Computed values

r²SCAN run on tetragonal EuFe2Si2 (I4/mmm), (101) slab, 7.3-Å-thick slab finished: vacuum work function = 4.50 eV
BEEF-vdW run on YZr2N3 (P-3m1), (11-20) surface, 9.8 Å film finished: vacuum work function = 3.12 eV
HSE12s run on Ta4Rh5In (P4/mmm), (110) surface, 6.1 Å film finished: vacuum work function = 4.44 eV
r²SCAN-L run on cubic Ir2ZnAl (Fm-3m), (110) slab, 10.6-Å-thick slab finished: vacuum work function = 4.92 eV
LDA run on Ti3GaN (P4/mbm), (100) surface, 5.7 Å film finished: vacuum work function = 2.79 eV
r²SCAN run on tetragonal WRh4Pt4 (I4/mmm), (110) slab, 11.5-Å-thick slab finished: vacuum work function = 5.11 eV
WC run on tetragonal Ba2LaAu (P4mm), (110) slab, 8.3-Å-thick slab finished: vacuum work function = 1.09 eV
GGA-PBEsol run on monoclinic Ag2Cu3In (Cm), (010) slab, 9.1-Å-thick slab finished: vacuum work function = 4.28 eV
r²SCAN run on rhombohedral RhPd3As8 (R-3), (0001) slab, 6.9-Å-thick slab (remark: doubtful: the cells may differ in a second way, such as a distortion that only some of them made, so their differences needn't come from the stated change) finished: vacuum work function = 4.89 eV
BLYP run on trigonal HfZrN (P3m1), (11-20) slab, 14.5-Å-thick slab finished: vacuum work function = 2.80 eV
HSE run on SrIn5 (P6/mmm), (10-10) surface, 9.0 Å film finished: vacuum work function = 3.80 eV
GGA-PBEsol run on tetragonal NbRuNiAl (I-4m2), (100) slab, 8.0-Å-thick slab finished: vacuum work function = 4.42 eV
HISS run on ZrGe3 (Cmcm), (001) surface, 7.6 Å film finished: vacuum work function = 4.40 eV
HISS run on Zr3Se4, slab cut parallel to the (001) plane, t ≈ 12 Å, outermost Se atoms replaced with Te finished: vacuum work function = 4.76 eV
r²SCAN+SOC run on tetragonal Sn3Te (P4/mmm), (110) slab, 9.2-Å-thick slab finished: vacuum work function = 4.04 eV
vdW-DF-cx run on cubic TiPdNiAl (F-43m), (110) slab, 8.5-Å-thick slab finished: vacuum work function = 3.99 eV